amorphous SiO<sub>2</sub> surface at a coverage of 4.1 OH per nm², C atom (in C9H24HfN3; bonded to 3 H and C; one of 3 alike) of the adsorbed product of the step O-H* + Hf(NEtMe)4 → O-Hf(NEtMe)3* + HNEtMe, adsorbed at an areal density of 0.69/nm² by HSE06 ΔSCF on r2SCAN+rVV10 geometries (remark: not checked against measurements; one small patch, and a learned potential made the glass; the surface is metastable, as it has a lower form; the product may have lower forms) → BE(C 1s) − BE(C 1s of C bonded to 3 H and one C in Hf(NEtMe)4 gas) 0.16 eV
amorphous Al<sub>2</sub>O<sub>3</sub> surface at a coverage of 7.2 OH per nm², C atom (bonded to H and 2 C; one of 4 alike) of intact adsorbed benzotriazole, adsorbed at an areal density of 0.90/nm² by r2SCAN ΔSCF on r2SCAN+rVV10 geometries (remark: not checked against measurements; one small patch, and a learned potential made the glass; the surface is metastable, as it has a lower form) → core-level C 1s binding-energy shift (relative to C bonded to H and 2 C in gaseous benzotriazole, 1.38 and 1.40 Å from its heavy neighbours) 0.02 eV, initial-state part of the C 1s shift (relative to C bonded to H and 2 C in gaseous benzotriazole, 1.38 and 1.40 Å from its heavy neighbours) 0.82 eV, final-state (screening) part of the C 1s shift (relative to C bonded to H and 2 C in gaseous benzotriazole, 1.38 and 1.40 Å from its heavy neighbours) -0.80 eV
clean (010)-oriented NiSi surface (Pnma convention, b shorter than a and c), C atom (in C4H10Al; bonded to 3 H and C; one of 2 alike) of reacted AlEt3 (split into C4H10Al (on Ni) and C2H5 (on Si)), adsorbed at an areal density of 0.89/nm² by RPBE ΔSCF on r2SCAN+rVV10 geometries (remark: not checked against measurements; the thin slab distorts; the surface is metastable, as it has a lower form; other products may be lower) → core-level C 1s binding-energy shift (relative to C bonded to 3 H and C in gaseous AlEt3, after adding the adsorbate-free surface's work function) -1.22 eV
adsorbate-free Ru(0001), C atom (in CH3; bonded to 3 H, and to 3 Ru of the surface; one of 2 alike) of reacted GaMe3 (split into CH3Ga (on Ru) and 2 × CH3 (on Ru)), adsorbed at an areal density of 0.99/nm² by PBEsol ΔSCF on r2SCAN+rVV10 geometries (remark: not checked against measurements; other products may be lower) → C 1s binding energy shift with respect to C bound to 3 H and one Ga in gaseous trimethylgallium after addition of the adsorbate-free substrate's work function -0.22 eV
amorphous Si3N4 with 4.3 NH2 and 4.3 NH per nm², C atom (bonded to H, N and C; one of 2 alike) of intact adsorbed pyridine, coverage 0.86 per nm² by PBEsol ΔSCF on r2SCAN+rVV10 geometries (remark: not checked against measurements; one small patch, and a learned potential made the glass; the surface is metastable, as it has a lower form; less sure, as electrons probably drifted into a level that the hole pulls down) → core-level C 1s binding-energy shift (relative to C bonded to H, N and C in gaseous pyridine) -1.25 eV
adsorbate-free Mo(110), C atom (bonded to 3 H and Si; one of 3 alike) of intact adsorbed SiMe3(NMe2), adsorbed at an areal density of 0.89/nm² by RPBE ΔSCF on r2SCAN+rVV10 geometries (remark: not checked against measurements; at best metastable, as a reacted form is lower) → C 1s binding energy plus the adsorbate-free surface's work function, minus the 1s binding energy of C bonded to 3 H and one Si in gas-phase Me3SiNMe2 -0.84 eV
amorphous HfO<sub>2</sub> surface at a coverage of 6.7 OH per nm², C atom (bonded to 3 H and Si; one of 2 alike) of intact adsorbed SiMe2(NMe2)2, adsorbed at an areal density of 0.84/nm² by HSE06 ΔSCF on r2SCAN+rVV10 geometries (remark: not checked against measurements; one small patch, and a learned potential made the glass) → carbon 1s core-level shift (CLS) vs. the C atom with 3 H and one Si as nearest neighbours in the free SiMe2(NMe2)2 molecule -0.90 eV
adsorbate-free Ir(111), C atom (bonded to 3 H and Si; one of 3 alike) of intact adsorbed SiMe3Cl, adsorbed at an areal density of 0.98/nm² by RPBE ΔSCF on r2SCAN+rVV10 geometries (remark: not checked against measurements; at best metastable, as a reacted form is lower) → BE(C 1s) + Φ(adsorbate-free surface) − BE(C 1s, C bonded to 3 H and Si in SiMe3Cl gas) -0.80 eV
unpassivated silicon (100) in the p(2×2) tilted-dimer structure, C atom (bonded to H and 2 C; one of 2 alike) of intact adsorbed benzotriazole, adsorbed at an areal density of 0.85/nm² by PBEsol ΔSCF on r2SCAN+rVV10 geometries (remark: not checked against measurements; less sure, as electrons probably drifted into a level that the hole pulls down) → core-level C 1s binding-energy shift (relative to C bonded to H and 2 C in gaseous benzotriazole, 1.38 and 1.39 Å from its heavy neighbours) -0.73 eV